{"formula": "H at an interstitial site in a-SnO₂", "xc": "DD-PBE0", "remark": "a learned potential made the glass; the activation energy is too high, to judge by measurements on In-Ga-Zn oxides", "std. dev. over samples of the long-range hopping barrier from the deepest site, charge +1 [eV]": 0.19}